Simulation summary

Si: silicon with 2 C and 1 F added, structure 8f9d64
functional: r2SCAN meta-GGA
energy from the start: -4.29 eV

Al2O3: α-Al2O3 with 1 Hf, 2 O and 1 H added, and 1 Al removed, in charge state +2, structure 8c8552
functional: PBEsol
energy from the start: 0.10 eV